Calculated properties

Si(nPr)(OMe)3 adsorbed on TiN(111), with a full layer of O in the places of the next N, associative (non-dissociative) adsorption at 0.68 nm⁻² by rev-vdW-DF2 (remark: an idealized termination; a bond of the surface opens) → shortest bond from adsorbate O to surface Ti 2.17 Å